Computed values

Compound; Space group; Case; Functional; Remark; Result
La2WO6; P21/c; N substituting for O (site 2 of 3), 1 in 24; r2SCAN; -; "net spin magnetic moment per cell 1 μ_B; maximum site-projected spin moment 0.702 μ_B"
Au₂CoSc₃; P4/mmm, no. 123; zinc incorporated on the gold sublattice, Zn doping level: 12.5%; PBEsol; doubtful; "net spin magnetic moment per cell 1.411 μ_B; maximum site-projected spin moment 0.656 μ_B"
ordered Ge₀.₇₅Si₀.₂₅C; P6̄m2, no. 187; neutral germanium monovacancy (site 2 of 2), periodic cell with 32 atoms; r²SCAN+D3(BJ); -; "net spin magnetic moment per cell 4 μ_B; maximum site-projected spin moment 0.522 μ_B"
alpha-magnesium sesquicarbide; -; nickel incorporated on the magnesium sublattice, Ni doping level: 12.5%; r2SCAN; -; "net spin magnetic moment per cell 2 μ_B; maximum site-projected spin moment 1.345 μ_B"
CaSiN₂ (calcium silicon nitride); Pna2₁, no. 33; carbon incorporated on the nitrogen sublattice (site 1 of 2), 1-in-16 replacement; r2SCAN; -; "net spin magnetic moment per cell 1 μ_B; maximum site-projected spin moment 0.416 μ_B"
ordered ZnS₀.₇₅Se₀.₂₅; Pmc2₁, no. 26; gallium incorporated on the zinc sublattice (site 2 of 4), 1-in-16 replacement; CAM-B3LYP; doubtful; "net spin magnetic moment per cell 0.500 μ_B; maximum site-projected spin moment 0.150 μ_B"
Fe3Co4Pd3; P3m1; Cu substituting for Pd (site 3 of 3), 11.1% Cu; r2SCAN; doubtful: differences from other cells or methods may come from unequal k-meshes, smearings or other settings; net spin magnetic moment per cell 50.01 μ_B
TaVO₄; P2/c, no. 13; neutral oxygen interstitial, periodic cell with 24 atoms; optB88-vdW; -; "net spin magnetic moment per cell 6 μ_B; maximum site-projected spin moment 1.611 μ_B"
monoclinic silver carbonate; -; cobalt incorporated on the carbon sublattice, 1-in-6 replacement; r²SCANh; doubtful; net spin magnetic moment per cell 4.985 μ_B
RuSr₃NaO₆; R3̄c, no. 167; neutral sodium monovacancy, periodic cell with 44 atoms; r2SCAN; "not the ground state; doubtful: two programs disagree under PBEsol"; net spin magnetic moment per cell 11 μ_B
InCaCl₃; Cmcm, no. 63; zinc incorporated on the indium sublattice, 1-in-6 replacement; r²SCAN+rVV10; -; "net spin magnetic moment per cell 1 μ_B; maximum site-projected spin moment 0.387 μ_B"
Sr2CuO2At; R-3m; Co substituting for Cu, 1 in 4; r²SCAN+rVV10; -; "net spin magnetic moment per cell 2 μ_B; maximum site-projected spin moment 1.795 μ_B"